chalcopyrite MgSnP₂ by DFT-PBEsol -> volume 24.8 Å³ per atom
EuZn2GaSi (I4mm) by r2SCAN+SOC -> net moment 1.36 μB per atom
TiAs₂S₆ (R3), +0.75% (0001) biaxial strain by PET-OMAD-S+D3(BJ) (machine-learned potential) (remark: without LO-TO splitting) -> top optical phonon 407 cm⁻¹
TaMoAs2 (Imm2) by PET-OMAD-S (machine-learned potential) -> energy of formation -0.43 eV per atom
GeSi₇ (R3) by DFT-PBEsol (remark: without LO-TO splitting) -> top optical phonon 450 cm⁻¹
Mg₂La₂Pd (I4/mmm) by DFT-HSE06 -> lowest optical phonon at the zone centre (negative if imaginary) 51.88 cm⁻¹
ScZrTaO6 (P42nm), -2.4% biaxial strain in the (001) plane by DFT-HSE06 (remark: doubtful: two programs disagree under PBEsol) -> energy relative to the unstrained cell 16.61 meV/atom
Ti₂CuPdAl₂ (C2/m) by DFT-r2SCAN -> net moment 0.43 μB per atom